Calculated properties

Crystal & System & Theory & Remark & Result \\
\hline
monoclinic HfO$_2$, space group P21/c, doped with beryllium (3.12% of cation sites) and containing 1.56% compensating oxygen vacancies & epitaxially strained to the (111) plane of the polar phase at 0% biaxial strain, in its own lowest-energy orientation, single Hf$_{31}$BeO$_{63}$ SQS & DFT-LDA & not checked against measurements; the monoclinic phase is strongly distorted & average clamped static dielectric constant 22.7; static permittivity normal to the film at fixed strain, with its long axis at about 55° to the film's normal, its twofold axis at about 55° to the film's normal and the normal within its acute angle 20.2; average high-frequency dielectric constant ε$_∞$ 4.88; lowest eigenvalue of the clamped static dielectric tensor 15.6; intermediate principal value of the clamped static dielectric tensor 21.6; maximum principal static dielectric constant, strain-clamped 31.0 \\
monoclinic Hf$_{0.5}$Zr$_{0.5}$O$_2$, space group P21/c, doped with dysprosium (12.5% of cation sites) and containing 3.12% compensating oxygen vacancies & stress-free, Hf$_{14}$Zr$_{14}$Dy$_4$O$_{62}$ SQS supercell, one configuration & HSE & - & average clamped static dielectric constant 18.0; lowest eigenvalue of the clamped static dielectric tensor 15.7; intermediate principal value of the clamped static dielectric tensor 18.3; maximum principal static dielectric constant, strain-clamped 19.9 \\
Gd-doped tetragonal (P42/nmc) HfO$_2$ with Gd on 6.25% of cation sites and compensating vacancies on 1.56% of O sites & epitaxially strained to the (001) plane of the polar phase at -2% biaxial strain, in its own lowest-energy orientation, single Hf$_{30}$Gd$_2$O$_{63}$ SQS & r2SCAN+rVV10 & this method missed its lab check; functionals disagree widely & average clamped static dielectric constant 39.4; clamped out-of-plane static dielectric constant with the c axis lying in the film plane 46.4; lowest eigenvalue of the clamped static dielectric tensor 20.7; intermediate principal value of the clamped static dielectric tensor 38.6; maximum principal static dielectric constant, strain-clamped 59.0 \\
rutile-phase TiO$_2$ containing 2 Y in place of Ti and 1 vacant O site per 8 formula units & most stable of the arrangements considered, (001) epilayer, -2% equibiaxial strain, symmetry Imm2, ideal rutile lattice directions (a ≤ b), one domain at 0 K, strain held constant & r2SCAN+rVV10 with PBEsol's Born charges and ε∞ & this method missed its lab check; undoped rutile TiO2 comes out much too soft & Tr(ε$_{static}$)/3 43.3; static k value in the film thickness direction 55.1; zero-frequency relative permittivity along a 37.5; zero-frequency dielectric constant for E ∥ b 37.5; static relative permittivity along the c axis 55.1 \\
HfO$_2$, tetragonal, S.G. P42/nmc, cation sites 3.12% Sc and 3.12% Nb & stress-free, Hf$_{30}$ScNbO$_{64}$ SQS supercell, one configuration & HSE & the same calculation in r2SCAN+rVV10 missed its lab check; the tetragonal cell is distorted, and is tetragonal only on average; functionals disagree widely & average clamped static dielectric constant 28.2; lowest eigenvalue of the clamped static dielectric tensor 17.3; intermediate principal value of the clamped static dielectric tensor 24.1; maximum principal static dielectric constant, strain-clamped 43.1 \\
tetragonal (P42/nmc) HfO2 with Ca on 6.25% of the cation sites and Mo on 6.25% of the cation sites & stress-free, one quasi-random Hf28Ca2Mo2O64 cell & GGA-PBEsol & the same calculation in r2SCAN+rVV10 missed its lab check; the tetragonal cell is distorted, and is tetragonal only on average; the cell is held, and may deform if free & average clamped static dielectric constant 32.7; lowest eigenvalue of the clamped static dielectric tensor 24.7; intermediate principal value of the clamped static dielectric tensor 31.8; maximum principal static dielectric constant, strain-clamped 41.7 \\
Mg-doped tetragonal (P42/nmc) Hf$_{0.5}$Zr$_{0.5}$O$_2$ with Mg on 3.12% of cation sites and compensating vacancies on 1.56% of O sites & epitaxially strained to the (001) plane of the polar phase at -2% biaxial strain, in its own lowest-energy orientation, single Zr$_{16}$Hf$_{15}$MgO$_{63}$ SQS & r²SCAN & the same calculation in r2SCAN+rVV10 missed its lab check; the tetragonal cell is distorted, and is tetragonal only on average & average clamped static dielectric constant 36.3; static ε$_{zz}$ at fixed strain (z along both the film normal and the fourfold axis) 19.7; lowest eigenvalue of the clamped static dielectric tensor 19.6; intermediate principal value of the clamped static dielectric tensor 38.3; maximum principal static dielectric constant, strain-clamped 50.9 \\
polar o-HfO$_2$ with 3.12% of the cations replaced by Mg and 1.56% of the O sites left vacant as compensation & stress-free, Hf$_{31}$MgO$_{63}$ SQS supercell, one configuration & DFT-LDA & - & average clamped static dielectric constant 20.9; long-axis (a) static dielectric constant, strain-clamped 18.7; ε$_{22}$(0), electronic plus ionic, at fixed strain 22.7; static dielectric constant along the polar c axis at fixed strain 21.3 \\
polar orthorhombic (Pca21) Hf0.5Zr0.5O2 with In on 12.5% of the cation sites and compensating vacancies on 3.12% of the O sites & stress-free, one quasi-random Hf14Zr14In4O62 cell & r2SCAN+rVV10 & - & average clamped static dielectric constant 26.6; long-axis (a) static dielectric constant, strain-clamped 19.8; ε$_{22}$(0), electronic plus ionic, at fixed strain 24.9; static dielectric constant along the polar c axis at fixed strain 35.0 \\
polar o-HfO$_2$ with 6.25% of the cations replaced by Ni and 3.12% of the O sites left vacant as compensation & stress-free, Hf$_{30}$Ni$_2$O$_{62}$ SQS supercell, one configuration & GGA-PBEsol & - & average clamped static dielectric constant 21.8; long-axis (a) static dielectric constant, strain-clamped 19.6; ε$_{22}$(0), electronic plus ionic, at fixed strain 23.0; static dielectric constant along the polar c axis at fixed strain 22.9 \\
ZrO$_2$:La,Nb (6.25 and 6.25 cat%, respectively) in the monoclinic P21/c phase & epitaxially strained to the (001) plane of the polar phase at -2% biaxial strain, in its own lowest-energy orientation, single Zr$_{28}$La$_2$Nb$_2$O$_{64}$ SQS & GGA-PBEsol & not checked against measurements & average clamped static dielectric constant 21.6; out-of-plane static dielectric constant (constant strain, long axis parallel to the film normal, twofold axis perpendicular to it) 17.7; average high-frequency dielectric constant ε$_∞$ 5.40; lowest eigenvalue of the clamped static dielectric tensor 17.6; intermediate principal value of the clamped static dielectric tensor 22.5; maximum principal static dielectric constant, strain-clamped 24.9 \\
polar orthorhombic HfO$_2$ (space group Pca2_1) with 6.25% of the cations replaced by Si and 6.25% by Ce & stress-free, Hf$_{28}$Si$_2$Ce$_2$O$_{64}$ SQS supercell, one configuration & GGA-PBEsol & - & average clamped static dielectric constant 25.4; long-axis (a) static dielectric constant, strain-clamped 20.4; ε$_{22}$(0), electronic plus ionic, at fixed strain 26.7; static dielectric constant along the polar c axis at fixed strain 29.2 \\
Cr-doped tetragonal (P42/nmc) ZrO$_2$ with Cr on 6.25% of cation sites and compensating vacancies on 1.56% of O sites & stress-free, Zr$_{30}$Cr$_2$O$_{63}$ SQS supercell, one configuration & GGA-PBEsol & the same calculation in r2SCAN+rVV10 missed its lab check & average clamped static dielectric constant 54.9; lowest eigenvalue of the clamped static dielectric tensor 20.4; intermediate principal value of the clamped static dielectric tensor 69.5; maximum principal static dielectric constant, strain-clamped 74.8 \\
orthorhombic Pca2_1 HfO$_2$ doped with Sn on 3.12% of the cation sites, with uncompensated vacancies on 3.12% of the O sites & stress-free, Hf$_{31}$SnO$_{62}$ SQS supercell, one configuration & r²SCAN & not checked against measurements & average clamped static dielectric constant 22.3; average high-frequency dielectric constant ε$_∞$ 4.99; long-axis (a) static dielectric constant, strain-clamped 19.9; ε$_{22}$(0), electronic plus ionic, at fixed strain 23.4; static dielectric constant along the polar c axis at fixed strain 23.6 \\
polar o-HfO$_2$ with 6.25% of the cations replaced by In and 1.56% of the O sites left vacant as compensation & (111)-oriented film at +2% biaxial strain, single Hf$_{30}$In$_2$O$_{63}$ special quasirandom structure & DFT-LDA & not checked against measurements & average clamped static dielectric constant 23.1; ε$_{zz}$^S (static, z along the film normal) 21.2; average high-frequency dielectric constant ε$_∞$ 5.11; long-axis (a) static dielectric constant, strain-clamped 20.0; ε$_{22}$(0), electronic plus ionic, at fixed strain 25.1; static dielectric constant along the polar c axis at fixed strain 24.1 \\
Y,Gd-codoped m-Hf$_{0.5}$Zr$_{0.5}$O$_2$ (P21/c), 3.12% Y and 3.12% Gd per cation site, compensating V_O on 1.56% of O sites & stress-free, Hf$_{15}$Zr$_{15}$YGdO$_{63}$ SQS supercell, one configuration & HSE & - & average clamped static dielectric constant 17.9; lowest eigenvalue of the clamped static dielectric tensor 15.5; intermediate principal value of the clamped static dielectric tensor 18.4; maximum principal static dielectric constant, strain-clamped 19.9 \\
polar o-HfO$_2$ with 6.25% of the cations replaced by Al and 1.56% of the O sites left vacant as compensation & (001)-oriented film at +2% biaxial strain, single Hf$_{30}$Al$_2$O$_{63}$ special quasirandom structure & GGA-PBEsol & not checked against measurements & average clamped static dielectric constant 25.9; ε$_{zz}$^S (static, z along the film normal) 27.0; average high-frequency dielectric constant ε$_∞$ 5.01; long-axis (a) static dielectric constant, strain-clamped 21.1; ε$_{22}$(0), electronic plus ionic, at fixed strain 29.6; static dielectric constant along the polar c axis at fixed strain 27.0 \\
monoclinic (P21/c) Hf0.5Zr0.5O2 with Gd on 6.25% of the cation sites and compensating vacancies on 1.56% of the O sites & clamped to the polar phase's (001) plane at 0% biaxial strain, in its own lowest orientation, one quasi-random Hf15Zr15Gd2O63 cell & GGA-PBEsol & not checked against measurements & average clamped static dielectric constant 19.1; out-of-plane static dielectric constant (constant strain, long axis parallel to the film normal, twofold axis perpendicular to it) 16.3; average high-frequency dielectric constant ε$_∞$ 5.07; lowest eigenvalue of the clamped static dielectric tensor 16.0; intermediate principal value of the clamped static dielectric tensor 20.3; maximum principal static dielectric constant, strain-clamped 20.9 \\
vacancy-compensated monoclinic P21/c ZrO$_2$ (12.5 cation% Al, 3.12% of O sites vacant) with the dopants in successively filled adjacent cation layers perpendicular to [010] of the polar phase & σ = 0, Zr$_{28}$Al$_4$O$_{62}$ supercell & HSE & - & average clamped static dielectric constant 18.0; lowest eigenvalue of the clamped static dielectric tensor 15.8; intermediate principal value of the clamped static dielectric tensor 18.2; maximum principal static dielectric constant, strain-clamped 19.9 \\
La-doped tetragonal (P42/nmc) Hf$_{0.5}$Zr$_{0.5}$O$_2$ with La on 6.25% of cation sites and compensating vacancies on 1.56% of O sites & epitaxially strained to the (001) plane of the polar phase at -2% biaxial strain, in its own lowest-energy orientation, single Hf$_{15}$Zr$_{15}$La$_2$O$_{63}$ SQS & r²SCAN & the same calculation in r2SCAN+rVV10 missed its lab check & average clamped static dielectric constant 59.6; clamped out-of-plane static dielectric constant with the c axis lying in the film plane 67.2; lowest eigenvalue of the clamped static dielectric tensor 21.1; intermediate principal value of the clamped static dielectric tensor 65.4; maximum principal static dielectric constant, strain-clamped 92.2 \\
monoclinic ZrO$_2$, space group P21/c, doped with lutetium (6.25% of cation sites) and containing 1.56% compensating oxygen vacancies & epitaxially strained to the (001) plane of the polar phase at -2% biaxial strain, in its own lowest-energy orientation, single Zr$_{30}$Lu$_2$O$_{63}$ SQS & r2SCAN+rVV10 & not checked against measurements & average clamped static dielectric constant 18.4; out-of-plane static dielectric constant (constant strain, long axis parallel to the film normal, twofold axis perpendicular to it) 15.9; average high-frequency dielectric constant ε$_∞$ 4.85; lowest eigenvalue of the clamped static dielectric tensor 15.6; intermediate principal value of the clamped static dielectric tensor 19.3; maximum principal static dielectric constant, strain-clamped 20.3 \\
Hf$_{0.5}$Zr$_{0.5}$O$_2$ with the tetragonal P42/nmc structure & epitaxially strained to the (101) plane of the polar phase at +3% biaxial strain, in its own lowest-energy orientation, single Hf$_{16}$Zr$_{16}$O$_{64}$ SQS & r2SCAN+rVV10 & this method missed its lab check; the tetragonal cell is distorted, and is tetragonal only on average & average clamped static dielectric constant 27.4; zero-frequency out-of-plane permittivity, strain-clamped, with the fourfold axis roughly 45° from the film normal 24.3; lowest eigenvalue of the clamped static dielectric tensor 18.9; intermediate principal value of the clamped static dielectric tensor 30.7; maximum principal static dielectric constant, strain-clamped 32.6 \\
m-Hf$_{0.25}$Zr$_{0.75}$O$_2$ (space group P21/c) with uncompensated oxygen vacancies at 4.69% of oxygen sites & stress-free, Zr$_{24}$Hf$_8$O$_{61}$ SQS supercell, one configuration & r2SCAN+rVV10 & not checked against measurements & average clamped static dielectric constant 19.5; average high-frequency dielectric constant ε$_∞$ 5.62; lowest eigenvalue of the clamped static dielectric tensor 15.6; intermediate principal value of the clamped static dielectric tensor 20.6; maximum principal static dielectric constant, strain-clamped 22.3 \\
rutile TiO$_2$ supercell (8 formula units) with 1 La and 1 Sb substituting for Ti atoms & minimum-energy configuration among those tried, relaxed to σ = 0, SG C2, ideal rutile axes a ≤ b, one domain, 0 K, constant strain & r2SCAN+rVV10 with PBEsol's Born charges and ε∞ & this method missed its lab check; the rutile cell is partly reconstructed; functionals give different forms of the rutile cell; the cell is polar, so this may be a frozen ferroelectric's response; undoped rutile TiO2 comes out much too soft & Tr(ε$_{static}$)/3 37.3; zero-frequency relative permittivity along a 30.3; zero-frequency dielectric constant for E ∥ b 30.3; static relative permittivity along the c axis 51.5 \\